Calculated properties

BeHg3O4 (space group I-42m) | PBEsol | formation energy: -0.8 eV atom⁻¹
L10 NiPd (space group P4/mmm), P4/mmm order with 67% unlike pairs | PBEsol | magnetic moment per atom: 0.5 μ_B/atom
cubic K2ScCuI6 (space group #225) | PBEsol | formation energy: -1.2 eV atom⁻¹
HfSn3Se8 (space group P-3m1), -1.2% biaxial strain in the (0001) plane | PET-OMat-S+D3(BJ) (machine-learned potential) | cell volume per atom: 25 Å³ per atom
tetragonal GeSiO4 (space group #113) | PBE | total (electronic + ionic) dielectric constant: 14
hexagonal VSiC2 (space group #186), [1-100] axis strained by -2.25%, remaining dimensions unchanged | vdW-DF-cx | N(E) within ~0.2 eV of EF: 0.484 states/eV per atom
orthorhombic MgGeN2, +1% strain applied along the [010] axis | PBEsol | first-shell Ge bond distance (max.): 1.877 Å | mean transverse strain ε_trans: -0.331 %
trigonal GaAlN2 (space group #156), [0001] axis strained by +3%, remaining dimensions unchanged | PBEsol (remark: without LO-TO splitting) | highest-frequency Γ mode without LO–TO splitting: 662 cm^-1
rhombohedral LiBiO3 (space group #167) | PBEsol | elastic stiffness coefficient c33: 165.8 GPa | elastic stiffness coefficient c44: 78.85 GPa
orthorhombic LuFeC2 (space group #38) | PBE | magnetic moment per atom: 0.3 μ_B/atom
orthorhombic Ge3SiO8 (space group #65), (001)-plane biaxial strain: +1% | PBEsol | lowest zone-center optical phonon frequency (negative if imaginary): 169.7 cm^-1 | one-third of the trace of the high-frequency dielectric tensor: 4.160 | orientationally averaged refractive index in the long-wavelength limit: 2.040
orthorhombic Fe2PtPd3Ni2 (space group #38), +1.2% strain applied along the [010] axis | PBEsol | N(E) within ~0.2 eV of EF: 0.831 states/eV per atom | spin polarization near the Fermi level: -60.43 % | max. atomic spin moment ms: 3.117 μB | strain energy: 0.894 meV atom⁻¹ | σ (uniaxial, tension positive): 1.922 GPa